According to PBEsol ΔSCF on r2SCAN+rVV10 geometries, a C atom (in a molecule with no bond to the surface; bonded to 3 H and N; one of 3 alike) of intact adsorbed NMe3 on amorphous SiO2 with 4.1 OH per nm² (coverage 0.69 per nm²) (remark: its lab check passed, but had no case like this; one small patch, and a learned potential made the glass; the surface is metastable, as it has a lower form; at best metastable, as a reacted form is lower) has a C 1s core-level binding energy (CLBE, from the surface's pre-adsorption vacuum level, aligned to one measured peak) of 291.81 eV.